DFT results

r2SCAN-D4/SMD//B3LYP-D4 predicts that the reaction of H3PO4 with SiF3–OSiH3 (model compound for SiO2) that cleaves the Si–O linkage in aqueous solution (no further explicit waters, etchant at 1 mol/L, associative path) (remark: this method missed its lab check) has a Gibbs energy barrier at 25 °C (largest rise from the reactants or any minimum reached first) of 53.5 kJ/mol and a log10 of the Eyring rate per bond in s⁻¹ (25 °C, 1 mol/L of etchant) of 3.4. LC-ωPBE-D3(BJ)/SMD//B3LYP-D4 predicts that the aqueous cleavage of the Si-O bond of Si(OH)3-OB(OH)3⁻ (a cluster model of borosilicate glass) by HF with H3PO4 (3 further explicit waters, etchant at 1 mol/L, its parts already together, associative path) (remark: this method missed its lab check) has a Gibbs energy barrier at 25 °C (largest rise from the reactants or any minimum reached first) of 60.0 kJ/mol and a log10 of the Eyring rate per bond in s⁻¹ (25 °C, 1 mol/L of preassociated etchant) of 2.3. ωB97M-V/C-PCM//B3LYP-D4 predicts that In-P bond oxidation in an aqueous medium with H2O2 as the oxidizing agent (InP represented by an In(OH)2(H2O)-PH2 cluster) (no further explicit waters, etchant at 1 mol/L, an alternative to the lowest path found, multistep oxidation) (remark: this method missed its lab check; the vibrations don't confirm a saddle; probably too high, as this functional overestimates saddles with a long O-O bond; the metal has fewer neighbors than in many solids, so may react far more easily than its film; the metal may hold too few waters; ωB97M-V's barriers on metals are below measured ones) has a Gibbs energy barrier at 25 °C (largest rise from the reactants or any minimum reached first) of 134.1 kJ/mol. ωB97M-V/SMD//B3LYP-D4 gives the reaction of HBr with AlCl2(H2O)–NH2 (model compound for AlN) that cleaves the Al–N linkage in aqueous solution (3 further explicit waters, etchant at 1 mol/L, its parts already together, a path on which the metal first binds the new group) (remark: this method missed its lab check; the metal has fewer neighbors than in many solids, so may react far more easily than its film; the metal may hold too few waters; ωB97M-V's barriers on metals are below measured ones) a Gibbs energy barrier at 25 °C (largest rise from the reactants or any minimum reached first) of 93.0 kJ/mol and a log10 of the Eyring rate per bond in s⁻¹ (25 °C, 1 mol/L of preassociated etchant) of -3.5.